{"compound": "InGaZnO4 (amorphous, low density, 4.75 g/cm³)", "system": "In atom (with a share of the trapped electrons; neighbours O at 2.07, 2.15, 2.19 and 2.30 Å; nearest metal In at 2.96 Å; 1.95 Å from the defect) at an O vacancy (charge 0; the missing O was bonded to 3 In; nearest metals In at 1.9 Å, In at 2.0 Å, In at 3.0 Å, Zn at 3.3 Å and In at 3.6 Å)", "method": "HSE06 ΔSCF on r²SCAN geometries", "remark": "not checked against measurements; a learned potential made the glass", "core-electron binding energy shift ΔCEBE of In 3d from the In mean in the defect-free film [eV]": -0.73}
{"compound": "amorphous oxide with a metal composition of In:Ga:Zn = 2:1:1", "system": "metal with a share of the trapped electrons at an O vacancy (charge 0)", "method": "r²SCAN ΔSCF", "remark": "not checked against measurements; a learned potential made the glass; some sites may ionize in a larger cell; some sites include a lasting rearrangement of the glass", "site-averaged In 3d CLS (29 In sites, site BE minus mean In BE in the defect-free film) [eV]": -0.26, "In 3d BE shift vs. the defect-free film's In mean (lowest of 29 In sites) [eV]": -0.88, "highest In 3d core-level shift among 29 In sites, relative to the mean In 3d binding energy of the defect-free film [eV]": 0.15, "1σ scatter in ΔEB(In 3d) over 29 sites where the atom is In [eV]": 0.26, "average In 3d binding energy shift of the 5 In atoms coordinated by 3 O, with respect to the In average in the defect-free film [eV]": -0.26, "average In 3d binding energy shift of the 16 In atoms coordinated by 4 O, with respect to the In average in the defect-free film [eV]": -0.19}
{"compound": "amorphous In2O3", "system": "metal atom (of those within 4 Å) whose 1s level changes most at interstitial H (charge +1)", "method": "LAK ΔSCF on r²SCAN geometries", "remark": "not checked against measurements; a learned potential made the glass; without the cell's charged background, about 0.2 eV higher per unit of positive charge; some sites aren't minima in HSE06; some sites include a lasting rearrangement of the glass", "site-averaged In 3d CLS (16 In sites, site BE minus mean In BE in the defect-free film) [eV]": 0.27, "In 3d BE shift vs. the defect-free film's In mean (lowest of 16 In sites) [eV]": -0.15, "highest In 3d core-level shift among 16 In sites, relative to the mean In 3d binding energy of the defect-free film [eV]": 0.86, "average In 3d binding energy shift of the 8 In atoms coordinated by 5 O, with respect to the In average in the defect-free film [eV]": 0.30, "average In 3d binding energy shift of the 7 In atoms coordinated by 6 O, with respect to the In average in the defect-free film [eV]": 0.15}
{"compound": "amorphous In-Ga-Zn oxide (In:Ga:Zn = 5:1:6)", "system": "In atom (neighbours O at 2.13, 2.19, 2.23, 2.26 and 2.32 Å; H at 1.87 Å; nearest metal In at 3.29 Å; 1.87 Å from the defect) at interstitial H (charge -1; as H on metal; nearest metals In at 1.9 Å, In at 1.9 Å, In at 2.8 Å, Zn at 3.0 Å and Zn at 3.2 Å)", "method": "LAK ΔSCF on r²SCAN geometries", "remark": "not checked against measurements; a learned potential made the glass; usually not the lowest form at this charge; without the cell's charged background, about 0.2 eV higher per unit of positive charge", "core-electron binding energy shift ΔCEBE of In 3d from the In mean in the defect-free film [eV]": 0.17}
{"compound": "amorphous oxide with a metal composition of In:Ga:Zn = 3:1:1", "system": "In atom (with a share of the trapped electrons; neighbours O at 2.11, 2.24, 2.27 and 2.31 Å; nearest metal In at 2.85 Å; 1.9 Å from the defect) at an O vacancy (charge 0; the missing O was bonded to 4 In; nearest metals In at 1.9 Å, In at 2.0 Å, In at 2.6 Å, In at 2.6 Å and In at 3.6 Å)", "method": "LAK ΔSCF on r²SCAN geometries", "remark": "not checked against measurements; a learned potential made the glass", "core-electron binding energy shift ΔCEBE of In 3d from the In mean in the defect-free film [eV]": -0.09}
{"compound": "amorphous oxide with a metal composition of In:Ga:Zn = 4:2:3", "system": "In atom (with a share of the trapped electrons; neighbours O at 2.11, 2.19, 2.21 and 2.26 Å; nearest metal In at 2.83 Å; 3.32 Å from the defect) at interstitial H (charge -1; as a hydroxyl; nearest metals Ga at 2.4 Å, Zn at 2.6 Å, Zn at 2.8 Å, In at 2.9 Å and Ga at 3.0 Å)", "method": "LAK ΔSCF on r²SCAN geometries", "remark": "not checked against measurements; a learned potential made the glass; metals trap two of the electrons, and in HSE06 such forms are almost never as stable as charge +1; without the cell's charged background, about 0.2 eV higher per unit of positive charge", "core-electron binding energy shift ΔCEBE of In 3d from the In mean in the defect-free film [eV]": -0.39}
{"compound": "amorphous oxide with a metal composition of In:Ga:Zn = 3:1:2", "system": "In atom (with a share of the trapped electrons; neighbours O at 2.14, 2.18 and 2.28 Å; nearest metal Zn at 2.88 Å; 1.65 Å from the defect) at an O vacancy (charge 0; the missing O was bonded to 1 In and 3 Zn; nearest metals In at 1.7 Å, Zn at 2.0 Å, Zn at 2.3 Å, Zn at 2.5 Å and Zn at 3.4 Å)", "method": "HSE06 ΔSCF on r²SCAN geometries", "remark": "not checked against measurements; a learned potential made the glass; it may ionize in a larger cell", "core-electron binding energy shift ΔCEBE of In 3d from the In mean in the defect-free film [eV]": -0.71}